Calculated properties

Q: What does DFT (r2SCAN) give for a neutral Bi vacancy in rhombohedral BiAlO3 [R3c] (Bi-rich)?
A: The unrelaxed formation energy is 7.68 eV and the change of net moment is 2.8 μB.

Task: estimate the r2SCAN+rVV10 result for a neutral Ba vacancy (V_Ba) in BaAl₂As₂ [P2₁/c] (Ba-rich limit).
Answer: unrelaxed formation energy 4.83 eV and change of net moment 0.0 μB

Q: What does r2SCAN+rVV10 with HSE06 band edges give for a Bi vacancy (V_Bi) in LaBi₃Te₆ [P2₁/m] (2e (0.6, 0.25, 0.15), under optimal growth conditions for forming this defect)?
A: The formation energy with Fermi level in mid gap is 0.87 eV.

Q: What does hybrid DFT (HSE06) give for substitutional Br on the S site (Br_S) in PbFCl-type NdSF (remark: further charges may be stable; 4f levels left out)?
A: The transition level above valence band (+1/0) is 2.13 eV and the transition level below conduction band (+1/0) is 0.02 eV.

Task: estimate the r2SCAN+rVV10 result for the (100) surface of Sr3GeO [Pnma] (ending in 2 Sr over Ge, from the bulk band edges).
Answer: electron affinity 1.31 eV

Q: What does DFT (r2SCAN) give for the (100) facet of EuGa [C2/m] (Eu termination above Eu and 2 Ga)?
A: The outer atoms move out from slab middle (Eu) is -0.16 Å.

Task: estimate the DFT (r2SCAN) result for the Sr-Ta pair (Sr_Zr–Ta_Zr) in baddeleyite (zirconia).
Answer: transition level above valence band (-1/-2) 4.18 eV

Q: What does r2SCAN+rVV10 give for the (100) facet of SbF₅ (antimony pentafluoride) [C2/c] (F termination above F and SbF)?
A: The outer atoms move out from slab middle (F) is 0.00 Å.

Task: estimate the r2SCAN with HSE06 band edges result for interstitial N in wurtzite AlN [P63mc].
Answer: transition level above valence band (0/-1) 2.81 eV, transition level below conduction band (0/-1) 2.79 eV, transition level above valence band (-1/-3) 5.10 eV and transition level below conduction band (-1/-3) 0.50 eV

Task: estimate the hybrid DFT (HSE06) result for Feᵢ diffusion in polar orthorhombic hafnium oxide (q = +3, unpaired electrons: 1) (remark: If the spin changes on the way, to 5 unpaired electrons, the barrier in r2SCAN could be as low as 2.20 eV; If the spin changes on the way, to 5 unpaired electrons, the barrier in HSE06 could be as low as 2.04 eV; If the spin changes on the way, to 3 unpaired electrons, the barrier in r2SCAN in the smaller cell could be as low as 2.30 eV; this method missed its lab check).
Answer: migration barrier (along [0 0 1]) 3.38 eV

Task: estimate the DD-RSH-CAM result for an O vacancy (V_O) in GaAlO₃ [Pna2₁] (Wyckoff position 4a (0.15, 0.83, 0.82)) (remark: further charges may be stable).
Answer: transition level above valence band (+2/+1) 5.39 eV, transition level below conduction band (+2/+1) 1.62 eV, transition level above valence band (+1/0) 5.52 eV and transition level below conduction band (+1/0) 1.49 eV

Task: estimate the DFT (r2SCAN) result for the (101) facet of Rh₂CoSb [I4/mmm] (a half-occupied layer of Sb termination above Rh).
Answer: moment within spheres of topmost atoms (Co) 2.23 μB

Q: What does r2SCAN+rVV10 with HSE06 band edges give for GeSb₄S₇ [P2₁/m]?
A: The p type limit above valence band is 1.03 eV and the n type limit below conduction band is 0.54 eV.

Task: estimate the DFT (r2SCAN) result for the (100) surface of Th2NiB10 [Pbam] (ending in B over B and ThB2).
Answer: work function 3.95 eV

Task: estimate the hybrid DFT (HSE06) result for the (011̄) facet of IrP₃O₉ [P1̄] (O termination above P, from the bulk band edges).
Answer: electron affinity 4.55 eV

Task: estimate the hybrid DFT (HSE06) result for a randomly substituted solid solution of Y₀.₆₅La₀.₃₅NbO₄ [C2/c].
Answer: gaps to the conduction edge at other points (near k = (0.11, 0.01, 0.38)) 5.29 eV, gaps to the conduction edge at other points (near k = (0.01, 0, 0.31)) 5.39 eV and gaps to the conduction edge at other points (near k = (0.8, 0, −0.34)) 5.51 eV